Relaxed structures from a DFT study of an O vacancy near the interface of SiO2 on Ge(001)

They can include metastable forms and reference structures, such as a clean host or a free molecule. Learned potentials proposed many of the starting structures, and made any amorphous part.

A reaction's end (Ge96H6O71Si30), relaxed in r2SCAN:
203
Lattice="11.3532 0 0 0 11.3532 0 -0.0758 -0.4005 28.642" pbc="T T T"
O 11.346 5.709 0.358
O 5.657 11.233 0.365
Ge 9.822 10.126 0.627
Ge 6.945 6.865 0.793
Ge 10.274 4.393 0.872
Ge 3.648 3.705 1.049
Ge 4.516 10.063 1.037
Ge 6.692 1.132 1.076
Ge 2.006 1.859 1.094
Ge 1.138 6.803 1.154
Ge 11.168 8.594 2.149
Ge 8.428 5.463 2.158
Ge 0.058 2.755 2.287
Ge 5.662 8.35 2.3
Ge 8.445 11.286 2.275
Ge 5.453 2.742 2.381
Ge 2.71 5.478 2.436
Ge 2.862 11.308 2.366
Ge 9.815 7.035 3.576
Ge 1.334 9.854 3.639
Ge 9.906 1.344 3.654
Ge 7.026 4.121 3.667
Ge 4.198 6.958 3.704
Ge 7.097 9.79 3.717
Ge 4.217 1.284 3.89
Ge 1.321 4.127 3.883
Ge 8.464 2.732 5.092
Ge 5.644 5.563 5.113
Ge 11.224 5.639 5.11
Ge 2.753 8.414 5.072
Ge 8.482 8.379 5.132
Ge 11.307 11.268 5.097
Ge 2.773 2.711 5.248
Ge 5.675 11.199 5.181
Ge 9.836 4.192 6.526
Ge 1.343 7.014 6.534
Ge 7.037 6.986 6.544
Ge 4.177 9.803 6.535
Ge 9.903 9.827 6.526
Ge 1.333 1.297 6.592
Ge 7.084 1.311 6.558
Ge 4.231 4.162 6.571
Ge 11.272 2.769 7.937
Ge 2.784 5.59 7.947
Ge 5.604 8.392 7.942
Ge 5.648 2.735 7.976
Ge 8.442 5.584 7.978
Ge 11.31 8.435 7.981
Ge 2.773 11.232 7.971
Ge 8.49 11.238 7.956
Ge 7.026 9.824 9.343
Ge 4.21 1.3 9.371
Ge 9.891 1.334 9.357
Ge 1.365 4.159 9.361
Ge 7.046 4.171 9.41
Ge 4.199 6.997 9.383
Ge 9.873 7.005 9.391
Ge 1.365 9.847 9.422
Ge 5.622 -0.131 10.784
Ge 11.301 -0.041 10.809
Ge 2.783 2.721 10.775
Ge 8.471 2.717 10.777
Ge 5.611 5.589 10.818
Ge 11.322 5.587 10.786
Ge 2.812 8.432 10.802
Ge 8.435 8.442 10.79
Ge 7.057 1.281 12.176
Ge 4.196 4.128 12.196
Ge 9.923 4.111 12.168
Ge 1.391 7.027 12.194
Ge 7.001 7.059 12.24
Ge 9.828 9.914 12.185
Ge 1.399 1.326 12.264
Ge 4.216 9.834 12.261
Ge 8.465 5.55 13.48
Ge 11.305 8.531 13.51
Ge 5.612 2.646 13.567
Ge 2.814 5.579 13.595
Ge 2.796 -0.122 13.704
Ge 8.422 -0.069 13.698
Ge -0.009 2.757 13.678
Ge 5.615 8.484 13.767
Ge 9.901 7.003 14.777
Ge 7.037 4.13 14.857
Ge 4.242 1.28 15.116
Ge 9.917 1.326 15.099
Ge 1.355 4.269 15.083
Ge 4.149 7.008 15.11
Ge 1.369 9.802 15.117
Ge 6.971 9.972 15.253
Ge 0.35 6.228 16.203
Ge 8.703 8.504 16.225
Ge 3.071 3.045 16.303
Ge 8.681 3.088 16.286
Ge 5.505 5.336 16.29
Ge 2.227 7.883 16.355
Ge 11.008 10.92 16.511
O 10.183 9.356 16.719
Ge 5.644 0.136 16.819
H 9.65 4.139 16.823
O 4.267 4.223 16.917
O 8.514 -0.018 17.193
H 8.647 0.867 17.577
O 6.608 5.666 17.668
O 2.48 2.342 17.846
O 7.96 2.453 17.822
O 10.829 6.082 17.765
O 8.25 7.793 17.781
H 2.503 8.205 17.823
O 4.637 10.414 17.904
H 8.687 10.731 17.942
O 5.638 7.974 18.132
O 11.183 -0.009 18.257
Si 6.664 1.711 18.448
Si 6.966 7.064 18.415
O 1.219 4.481 18.679
Si 5.159 9.288 18.941
O 5.619 2.794 18.983
Si 2.16 3.259 19.13
Si 0.113 5.554 19.149
O 8.994 10.433 19.555
Si 10.614 10.675 19.616
O 7.149 0.905 19.763
O 3.46 3.935 19.795
O 6.457 9.769 19.773
O 0.821 6.784 19.935
O 11.189 9.197 19.856
O 7.313 6.935 20.015
O 4.036 8.828 19.991
O 10.354 4.829 20.061
Si 4.993 3.691 20.155
O 1.482 2.411 20.333
O 5.625 5.145 20.317
Si 7.578 10.786 20.264
Si 0.533 8.118 20.799
O 10.913 0.282 20.874
Si 6.878 5.789 21.083
O 9.555 2.537 21.182
O 8.037 4.679 21.237
Si 9.552 4.16 21.286
Si 3.424 8.333 21.392
O 1.88 8.801 21.383
O 3.395 6.707 21.51
O 5.147 3.001 21.614
O 7.728 10.701 21.849
Si 10.443 1.399 21.939
Si 1.574 2.883 21.889
O 1.625 4.527 21.879
O 11.035 7.666 22.107
Si 2.64 5.657 22.5
O 0.345 2.147 22.62
O 6.444 6.287 22.577
O 4.23 9.03 22.612
O 2.879 2.378 22.679
O 10.275 4.555 22.684
Si 4.223 3.239 22.927
O 9.628 0.65 23.119
Si 8.126 0.084 23.233
O 3.819 4.788 23.203
O 7.147 1.339 23.485
O 1.748 6.577 23.491
O 4.869 0.097 23.604
Si 0.334 7.384 23.573
Si 4.342 9.959 23.936
Si 9.883 5.105 24.148
O 8.299 5.32 24.091
Si 7.026 6.285 24.105
O 5.01 2.678 24.197
Si 5.754 1.256 24.298
O 0.567 8.813 24.275
O 10.652 6.496 24.427
O 7.49 7.791 24.434
O 7.916 10.365 24.419
O 2.873 10.136 24.567
O 5.454 9.339 24.949
Si 7.06 9.184 25.122
O 6.111 5.721 25.342
Si 1.604 9.479 25.307
O 10.195 4.088 25.366
O 6.047 1.006 25.875
O 8.272 2.43 26.078
O 0.801 10.581 26.191
O 2.19 8.31 26.26
Si 9.188 3.679 26.571
H 9.689 7.894 26.638
O 7.487 9.153 26.69
Si 6.855 2.072 26.795
O 5.999 3.467 26.85
Si 6.531 5.002 26.759
O 8.163 4.925 26.887
Si 8.679 8.46 27.559
Si 2.445 8.367 27.85
Si 0.808 10.868 27.793
O 9.945 3.257 27.925
O 5.951 5.813 28.044
O 1.675 0.851 28.064
O 3.947 8.847 28.18
O 7.208 1.518 28.253
H 3.938 3.662 28.26
O 10.735 -0.308 28.531
O 2.103 6.928 28.46
O 1.452 9.517 28.475
O 8.138 7.371 28.606

A reaction's end (Ge96H6O71Si30), relaxed in r2SCAN:
203
Lattice="11.3532 0 0 0 11.3532 0 -0.0758 -0.4005 28.642" pbc="T T T"
O 8.207 7.817 0.138
O 5.589 11.25 0.345
O 11.25 5.735 0.395
Ge 9.817 10.136 0.609
Ge 6.883 6.864 0.821
Ge 10.216 4.394 0.92
Ge 3.586 3.702 1.048
Ge 4.465 10.07 1.036
Ge 6.645 1.137 1.053
Ge 1.94 1.859 1.091
Ge 1.077 6.814 1.156
Ge 8.344 5.441 2.18
Ge 11.114 8.6 2.159
Ge 8.388 11.273 2.244
Ge -0.006 2.744 2.304
Ge 5.585 8.347 2.307
Ge 5.388 2.729 2.374
Ge 2.638 5.473 2.43
Ge 2.788 11.3 2.354
Ge 9.734 7.032 3.567
Ge 1.262 9.854 3.648
Ge 9.819 1.333 3.651
Ge 6.937 4.107 3.682
Ge 4.112 6.956 3.704
Ge 7.029 9.785 3.701
Ge 4.135 1.275 3.876
Ge 1.249 4.124 3.884
Ge 8.368 2.709 5.097
Ge 5.544 5.551 5.114
Ge 11.129 5.624 5.098
Ge 2.66 8.399 5.075
Ge 8.391 8.367 5.123
Ge 11.21 11.254 5.096
Ge 2.686 2.694 5.24
Ge 5.583 11.181 5.16
Ge 6.965 1.289 6.548
Ge 9.739 4.179 6.519
Ge 1.236 6.999 6.526
Ge 6.936 6.978 6.535
Ge 4.081 9.791 6.525
Ge 9.792 9.815 6.521
Ge 1.23 1.288 6.582
Ge 4.124 4.147 6.566
Ge 11.159 2.747 7.933
Ge 2.661 5.56 7.935
Ge 5.493 8.376 7.936
Ge 8.352 11.212 7.947
Ge 5.528 2.712 7.967
Ge 8.325 5.561 7.964
Ge 11.183 8.407 7.965
Ge 2.66 11.213 7.953
Ge 9.734 1.323 9.327
Ge 4.078 1.284 9.363
Ge 1.241 4.139 9.364
Ge 6.926 4.143 9.394
Ge 4.082 6.964 9.354
Ge 9.74 6.983 9.382
Ge 1.23 9.828 9.385
Ge 6.891 9.805 9.358
Ge 11.123 -0.076 10.745
Ge 2.664 8.387 10.741
Ge 5.475 -0.136 10.791
Ge 2.652 2.695 10.78
Ge 8.331 2.697 10.781
Ge 11.161 5.545 10.778
Ge 5.487 5.554 10.795
Ge 8.294 8.403 10.794
Ge 1.245 6.99 12.14
Ge 1.162 1.312 12.187
Ge 6.907 1.281 12.197
Ge 4.096 4.094 12.192
Ge 9.752 4.098 12.197
Ge 6.873 6.995 12.241
Ge 4.025 9.797 12.197
Ge 9.683 9.893 12.172
Ge 2.651 5.533 13.525
Ge 11.148 8.469 13.465
Ge 5.492 2.646 13.634
Ge 8.315 5.511 13.573
Ge 2.491 11.157 13.557
Ge 8.265 -0.1 13.699
Ge 11.148 2.709 13.687
Ge 5.427 8.427 13.672
Ge 9.798 6.998 14.822
Ge 3.905 1.189 14.893
Ge 6.95 4.09 15.046
Ge 1.199 4.244 15.027
Ge 3.967 6.973 15.009
Ge 1.145 9.746 15.084
Ge 6.782 9.858 15.147
Ge 9.709 1.304 15.16
Ge 2.893 2.961 16.189
Ge 0.282 6.197 16.216
Ge 8.49 8.448 16.225
Ge 5.286 5.355 16.272
Ge 2.12 7.885 16.314
Ge 5.384 0.087 16.445
Ge 8.719 3.126 16.464
H 9.786 4.216 16.529
Ge 10.799 10.889 16.498
H 6.017 1.459 16.693
O 4.163 4.076 16.725
O 9.605 9.64 16.912
O 8.112 7.395 17.611
O 7.613 0.414 17.815
O 2.457 2.326 17.792
O 5.932 5.867 17.846
O 10.961 5.944 17.849
H 2.477 8.238 17.756
O 4.678 10.791 17.971
O 5.83 8.482 18.085
H 8.254 11.077 18.057
O 11.07 0.002 18.201
O 8.438 2.848 18.219
Si 6.722 7.162 18.404
O 1.687 4.662 18.711
Si 7.497 1.7 18.853
Si 5.232 9.671 19.002
O 6.01 2.308 19.065
Si 2.505 3.313 19.07
Si 0.446 5.574 19.181
O 3.963 3.839 19.515
O 8.994 10.237 19.618
Si 10.565 10.716 19.603
O 0.996 6.942 19.856
O -0.011 9.355 19.942
O 6.963 7.051 20.015
O 4.111 9.009 19.956
O 6.368 10.243 19.996
Si 5.367 3.365 20.112
O 10.894 4.712 20.185
O 7.862 1.075 20.306
O 1.885 2.477 20.314
O 6.329 4.611 20.371
Si 7.766 10.815 20.512
O 10.761 0.508 20.725
Si 0.677 8.207 20.806
Si 7.099 5.821 21.072
O 8.635 5.379 21.21
O 9.528 2.823 21.387
Si 9.889 4.404 21.396
O 3.61 6.809 21.443
Si 3.574 8.444 21.366
O 2.019 8.861 21.427
O 5.124 2.757 21.59
O 1.886 4.61 21.755
Si 10.438 1.569 21.898
Si 1.749 2.965 21.851
O 11.196 7.646 22.087
O 7.95 10.481 22.068
O 0.442 2.249 22.442
Si 2.869 5.732 22.425
O 6.557 6.192 22.566
O 4.368 9.114 22.607
O 10.602 4.695 22.825
O 2.91 2.495 22.864
Si 4.338 3.249 22.92
O 9.765 0.739 23.123
O 4.06 4.844 23.086
Si 8.322 0.054 23.351
O 1.946 6.606 23.439
O 7.279 1.273 23.506
O 4.921 0.195 23.589
Si 0.53 7.416 23.551
Si 4.467 10.038 23.934
O 8.501 5.427 24.116
Si 7.166 6.311 24.074
O 5.207 2.761 24.17
O 0.754 8.888 24.165
Si 5.87 1.297 24.286
Si 10.085 5.224 24.255
O 7.569 7.851 24.333
O 10.88 6.605 24.526
O 3.026 10.17 24.634
O 8.165 10.407 24.615
O 5.615 9.457 24.923
Si 7.199 9.203 25.132
O 6.244 5.757 25.309
Si 1.709 9.521 25.286
O 10.305 4.189 25.481
O 6.112 1.055 25.872
O 8.316 2.505 26.083
O 2.2 8.312 26.246
O 0.857 10.602 26.152
Si 9.238 3.736 26.615
Si 6.588 5.055 26.75
O 7.521 9.016 26.712
Si 6.898 2.127 26.799
H 9.699 7.714 26.751
O 6.047 3.525 26.862
O 8.217 4.984 26.938
Si 8.701 8.374 27.623
Si 2.405 8.356 27.841
Si 0.796 10.875 27.755
O 9.931 3.242 27.978
O 5.963 5.894 27.994
O 1.646 0.864 28.055
O 3.907 8.814 28.2
O 7.207 1.547 28.259
H 3.882 3.665 28.26
O 2.019 6.922 28.438
O 10.708 -0.308 28.47
O 1.42 9.521 28.45

A reaction's end (Ge96H6O71Si30), relaxed in HSE06:
203
Lattice="11.3532 0 0 0 11.3532 0 -0.0758 -0.4005 28.642" pbc="T T T"
O 11.331 5.707 0.382
O 5.643 11.215 0.392
Ge 9.83 10.114 0.623
Ge 6.932 6.86 0.793
Ge 10.271 4.387 0.885
Ge 6.691 1.12 1.054
Ge 2.006 1.851 1.105
Ge 3.65 3.696 1.057
Ge 1.136 6.797 1.147
Ge 4.513 10.045 1.063
Ge 8.432 5.472 2.164
Ge 11.174 8.588 2.154
Ge 0.06 2.751 2.3
Ge 5.662 8.334 2.324
Ge 8.447 11.281 2.267
Ge 5.463 2.733 2.377
Ge 2.712 5.477 2.435
Ge 2.862 11.3 2.38
Ge 9.82 7.036 3.587
Ge 9.902 1.339 3.659
Ge 7.028 4.121 3.669
Ge 4.193 6.949 3.722
Ge 1.332 9.85 3.652
Ge 7.105 9.787 3.722
Ge 4.226 1.281 3.894
Ge 1.325 4.128 3.89
Ge 8.465 2.73 5.098
Ge 5.645 5.555 5.124
Ge 11.228 5.639 5.119
Ge 2.751 8.41 5.087
Ge 8.488 8.38 5.144
Ge 11.304 11.265 5.107
Ge 5.683 11.195 5.189
Ge 2.781 2.711 5.252
Ge 9.841 4.188 6.534
Ge 4.183 9.799 6.544
Ge 9.906 9.826 6.545
Ge 1.339 1.295 6.597
Ge 7.088 1.308 6.571
Ge 4.233 4.158 6.587
Ge 1.345 7.01 6.551
Ge 7.041 6.982 6.551
Ge 11.28 2.768 7.947
Ge 5.653 2.732 7.992
Ge 2.788 5.586 7.966
Ge 8.447 5.579 7.987
Ge 5.608 8.388 7.953
Ge 11.312 8.431 7.999
Ge 2.779 11.23 7.978
Ge 8.493 11.238 7.978
Ge 4.215 1.295 9.386
Ge 9.899 1.339 9.374
Ge 1.369 4.153 9.381
Ge 7.051 4.172 9.426
Ge 4.207 6.995 9.401
Ge 9.875 6.997 9.408
Ge 1.372 9.847 9.432
Ge 7.028 9.816 9.363
Ge 5.624 -0.134 10.804
Ge 11.311 -0.042 10.821
Ge 2.792 2.716 10.794
Ge 8.477 2.725 10.797
Ge 5.622 5.592 10.842
Ge 11.321 5.579 10.807
Ge 2.818 8.433 10.815
Ge 8.434 8.427 10.81
Ge 7.065 1.281 12.19
Ge 4.212 4.122 12.215
Ge 9.916 4.12 12.206
Ge 1.398 7.022 12.202
Ge 9.836 9.907 12.186
Ge 1.409 1.32 12.284
Ge 7.009 7.052 12.284
Ge 4.214 9.835 12.283
Ge 11.309 8.524 13.513
Ge 5.633 2.647 13.592
Ge 2.827 5.582 13.6
Ge 8.468 5.552 13.554
Ge 2.802 -0.123 13.739
Ge 8.434 -0.081 13.7
Ge -0.009 2.746 13.686
Ge 5.609 8.487 13.793
Ge 9.902 7.047 14.823
Ge 7.063 4.091 14.929
Ge 4.272 1.275 15.141
Ge 9.918 1.312 15.101
Ge 1.357 4.264 15.066
Ge 4.16 6.996 15.133
Ge 1.359 9.782 15.127
Ge 6.975 9.986 15.26
Ge 0.352 6.208 16.207
Ge 3.062 3.04 16.294
Ge 8.704 2.989 16.35
Ge 5.505 5.314 16.318
Ge 8.675 8.547 16.272
Ge 2.228 7.864 16.371
Ge 11.034 10.949 16.514
O 9.972 9.586 16.834
Ge 5.665 0.124 16.853
H 9.659 4.046 16.906
O 4.222 4.242 16.902
O 6.584 5.64 17.703
O 8.067 2.18 17.798
O 2.427 2.358 17.82
O 10.827 6.025 17.755
O 8.253 7.722 17.765
H 2.498 8.192 17.837
O 4.638 10.339 17.818
O 5.65 7.956 18.116
O 11.303 0.004 18.231
Si 6.96 7.044 18.426
Si 6.724 1.668 18.491
O 1.266 4.53 18.725
O 5.777 2.889 18.918
Si 5.169 9.278 18.918
Si 2.185 3.276 19.118
Si 0.117 5.57 19.158
O 8.96 10.613 19.364
Si 10.563 10.731 19.533
O 3.525 3.893 19.74
O 6.485 9.761 19.707
O 7.054 0.919 19.871
O 0.772 6.848 19.898
O 11.07 9.239 19.879
H 3.043 0.379 19.965
O 7.308 6.937 20.025
O 4.058 8.775 19.958
Si 5.055 3.677 20.115
O 10.38 4.843 20.087
Si 7.597 10.792 20.195
O 3.954 0.467 20.253
O 1.51 2.422 20.318
O 5.631 5.145 20.357
O 10.897 0.327 20.798
Si 0.491 8.175 20.775
Si 6.886 5.801 21.102
H 3.9 0.713 21.18
O 9.56 2.567 21.196
Si 9.568 4.182 21.308
O 8.06 4.711 21.256
O 1.867 8.856 21.293
Si 3.4 8.351 21.352
O 3.352 6.731 21.506
O 5.172 2.983 21.576
O 7.83 10.62 21.773
Si 10.452 1.406 21.903
Si 1.591 2.886 21.873
O 1.643 4.524 21.869
O 11.062 7.692 22.113
Si 2.642 5.661 22.497
O 0.368 2.134 22.59
O 2.908 2.379 22.646
O 6.46 6.293 22.599
O 4.187 9.047 22.584
O 10.288 4.564 22.71
Si 4.254 3.248 22.884
O 9.651 0.637 23.077
Si 8.162 0.034 23.154
O 3.836 4.789 23.169
O 7.157 1.273 23.392
O 1.745 6.555 23.503
O 4.848 0.112 23.55
Si 0.348 7.389 23.576
Si 4.341 9.971 23.902
O 5.058 2.679 24.139
O 8.308 5.319 24.116
Si 7.033 6.277 24.126
Si 5.781 1.245 24.23
Si 9.892 5.119 24.168
O 0.603 8.812 24.279
O 10.654 6.517 24.429
O 7.95 10.334 24.354
O 7.493 7.776 24.469
O 2.892 10.155 24.57
O 5.476 9.364 24.892
Si 7.077 9.196 25.094
Si 1.63 9.489 25.31
O 10.206 4.114 25.397
O 6.114 5.709 25.357
O 6.081 1.001 25.804
O 8.287 2.432 26.072
O 0.822 10.584 26.192
O 2.227 8.328 26.261
Si 9.19 3.68 26.583
H 9.651 7.878 26.64
O 7.5 9.215 26.663
Si 6.862 2.055 26.758
O 5.999 3.442 26.829
Si 6.525 4.978 26.767
O 8.154 4.91 26.907
Si 8.653 8.482 27.548
Si 0.818 10.866 27.792
O 9.93 3.254 27.943
Si 2.449 8.36 27.853
O 1.671 0.851 28.079
O 5.945 5.761 28.068
O 7.183 1.477 28.212
O 3.948 8.802 28.226
H 3.931 3.649 28.263
O 2.065 6.922 28.433
O 10.743 -0.33 28.523
O 1.469 9.52 28.473
O 8.059 7.423 28.591

A reaction's end (Ge96H6O71Si30), relaxed in HSE06:
203
Lattice="11.3532 0 0 0 11.3532 0 -0.0758 -0.4005 28.642" pbc="T T T"
O 11.343 5.678 0.368
O 5.641 11.199 0.36
Ge 9.839 10.095 0.673
Ge 6.952 6.883 0.78
Ge 10.288 4.361 0.886
Ge 6.707 1.087 1.023
Ge 3.658 3.66 1.035
Ge 4.512 10.023 1.022
Ge 2.009 1.829 1.111
Ge 1.15 6.772 1.12
Ge 8.453 5.472 2.132
Ge 11.188 8.545 2.153
Ge 0.058 2.714 2.294
Ge 5.475 2.695 2.344
Ge 5.655 8.315 2.3
Ge 8.437 11.252 2.281
Ge 2.718 5.44 2.405
Ge 2.865 11.26 2.355
Ge 7.039 4.093 3.622
Ge 9.836 6.989 3.577
Ge 1.345 9.807 3.635
Ge 9.903 1.3 3.651
Ge 4.199 6.905 3.689
Ge 7.098 9.738 3.706
Ge 4.24 1.232 3.86
Ge 1.336 4.085 3.864
Ge 8.457 2.687 5.067
Ge 5.643 5.498 5.086
Ge 11.231 5.575 5.097
Ge 2.751 8.348 5.057
Ge 8.48 8.319 5.116
Ge 11.298 11.206 5.082
Ge 2.781 2.647 5.214
Ge 5.674 11.13 5.16
Ge 7.085 1.233 6.523
Ge 4.234 4.086 6.542
Ge 9.844 4.118 6.505
Ge 1.348 6.938 6.516
Ge 7.041 6.909 6.519
Ge 4.18 9.729 6.512
Ge 9.899 9.755 6.507
Ge 1.339 1.226 6.561
Ge 5.635 2.629 7.932
Ge 11.271 2.682 7.913
Ge 2.778 5.496 7.922
Ge 5.601 8.307 7.913
Ge 11.295 8.342 7.947
Ge 2.762 11.142 7.939
Ge 8.483 11.159 7.936
Ge 8.436 5.49 7.95
Ge 4.193 1.205 9.341
Ge 9.895 1.24 9.335
Ge 1.363 4.06 9.344
Ge 4.203 6.894 9.345
Ge 7.019 9.731 9.319
Ge 7.048 4.034 9.351
Ge 9.872 6.901 9.359
Ge 1.352 9.744 9.376
Ge 5.604 5.429 10.735
Ge 2.784 8.312 10.745
Ge 8.425 8.321 10.748
Ge 2.762 2.604 10.764
Ge 8.465 2.608 10.757
Ge 11.304 5.471 10.765
Ge 5.598 11.127 10.751
Ge 11.295 11.193 10.774
Ge 7.013 6.85 12.132
Ge 9.822 9.79 12.137
Ge 7.041 1.171 12.15
Ge 4.199 4.006 12.162
Ge 9.905 4.002 12.164
Ge 1.389 6.897 12.16
Ge 4.167 9.723 12.189
Ge 1.37 1.2 12.252
Ge 8.472 5.437 13.508
Ge 5.54 8.215 13.531
Ge 11.3 8.4 13.459
Ge 5.635 2.567 13.556
Ge 2.792 5.423 13.563
Ge 8.376 11.109 13.638
Ge 11.277 2.599 13.669
Ge 2.779 11.114 13.69
Ge 9.96 6.883 14.789
Ge 7.067 4.012 14.916
Ge 1.353 4.074 15.045
Ge 4.138 6.872 15.036
Ge 6.916 9.568 14.958
Ge 4.281 1.151 15.066
Ge 9.809 1.179 15.081
Ge 1.319 9.669 15.08
Ge 0.407 6.049 16.182
Ge 8.661 8.361 16.168
Ge 3.093 2.907 16.306
Ge 5.511 5.266 16.284
Ge 2.238 7.76 16.302
Ge 8.645 2.881 16.379
Ge 10.954 10.826 16.441
Ge 5.683 11.045 16.447
O 4.199 4.199 16.779
O 9.788 9.559 16.777
H 9.668 3.894 16.902
H 6.97 0.238 17.062
O 10.897 5.912 17.741
O 8.202 7.596 17.681
O 4.658 10.286 17.721
O 7.922 2.187 17.839
O 6.465 5.592 17.762
H 2.545 8.073 17.765
O 2.536 2.383 17.931
O 5.328 1.689 18.001
O 11.27 -0.07 18.131
O 5.612 7.921 18.166
H 4.458 1.729 18.409
Si 6.92 7 18.432
Si 6.68 2.088 18.833
O 1.328 4.545 18.923
Si 5.164 9.288 18.889
Si 2.38 3.37 19.206
Si 0.15 5.61 19.204
O 8.904 10.767 19.317
O 3.795 4.064 19.52
Si 10.51 10.825 19.488
O 6.393 3.468 19.578
O 6.464 9.843 19.649
O 0.738 6.978 19.842
O 6.957 1.012 19.987
O 7.325 7.002 20.019
O 4.035 8.932 19.976
O 10.952 9.348 19.97
O 10.371 4.979 20.155
Si 7.55 10.888 20.171
Si 5.134 4.024 20.383
O 1.949 2.477 20.483
O 10.87 0.556 20.633
O 5.497 5.501 20.837
Si 0.449 8.268 20.775
O 9.479 2.735 21.218
Si 6.927 6.069 21.285
O 1.821 8.977 21.264
Si 9.552 4.345 21.387
O 8.067 4.944 21.427
Si 3.358 8.496 21.367
O 3.307 6.883 21.578
O 4.892 3.138 21.703
O 7.81 10.637 21.74
Si 10.416 1.547 21.813
O 1.744 4.633 21.893
Si 1.674 2.988 21.996
O 11.063 7.726 22.118
O 0.335 2.268 22.489
Si 2.659 5.8 22.593
O 4.139 9.209 22.591
O 10.318 4.676 22.78
O 6.631 6.685 22.762
O 9.652 0.703 22.96
Si 8.166 0.094 23.093
O 2.788 2.58 23.084
Si 4.176 3.408 23.124
O 7.157 1.334 23.338
O 3.838 4.981 23.36
O 4.815 0.249 23.579
O 1.72 6.651 23.582
Si 0.332 7.491 23.599
Si 4.342 10.1 23.926
Si 5.812 1.338 24.226
O 5.145 2.807 24.237
Si 9.921 5.225 24.242
O 8.338 5.419 24.223
O 0.609 8.943 24.231
Si 7.11 6.437 24.3
O 7.998 10.413 24.316
O 10.648 6.644 24.489
O 2.916 10.24 24.654
O 7.583 7.877 24.814
O 5.521 9.48 24.864
Si 7.112 9.373 25.175
Si 1.622 9.557 25.316
O 6.145 5.763 25.44
O 10.25 4.202 25.452
O 6.154 1.015 25.779
O 8.335 2.463 26.058
O 2.176 8.347 26.236
O 0.783 10.611 26.216
Si 9.224 3.705 26.607
H 9.615 8.07 26.612
O 7.532 9.54 26.74
Si 6.921 2.056 26.755
O 6.039 3.429 26.85
Si 6.545 4.972 26.821
O 8.174 4.908 26.98
Si 8.614 8.618 27.547
Si 2.431 8.355 27.823
Si 0.804 10.864 27.817
O 9.96 3.221 27.948
O 1.669 0.844 28.085
O 5.927 5.689 28.142
O 7.24 1.448 28.198
H 3.921 3.594 28.233
O 3.938 8.79 28.181
O 2.06 6.91 28.398
O 7.931 7.47 28.425
O 1.464 9.509 28.473
O 10.748 -0.338 28.585
